Calculated properties

Compound  Space group  Case  Method  Result
h-TiAl₂  -  Al-site vanadium (site 1 of 3), 1 out of 24  DFT-PBEsol  energy of substitution 0.81 eV
Hf₃ZrC₂Sn₂(112̄0)  P3m1  t_film = 6.6 Å  DFT (r2SCAN)  electron work function 3.48 eV
Cu₃Ru₃Ir₂  P3̄m1  -  DFT-PBEsol  atomic volume 13.0 A^3/atom
HfTi₂Sb  Cmcm  -  r2SCAN+D3(BJ)-ATM  density of states within about 0.2 eV of the Fermi energy 0.716 states/eV per atom
TaIr4Al5  P4/mmm  (101) surface, 8.7 Å film  r2SCAN+SOC  density of states within about 0.2 eV of the Fermi energy 0.394 states/eV per atom
AgCu₂Al₄(101̄1)  R3̄m  t_film = 12.0 Å  hybrid DFT (HSE06)  density of states within about 0.2 eV of the Fermi energy 0.313 states/eV per atom
HfNbCoSi2  C2/m  -  MACE-MPA-0 (machine-learned potential)  softest optical mode frequency at q = 0 (negative if unstable) 92.22 1/cm
1T-Li₂NiO₂  -  -  PBEsol+U  magnetic moment per atom 0.40 Bohr magnetons per atom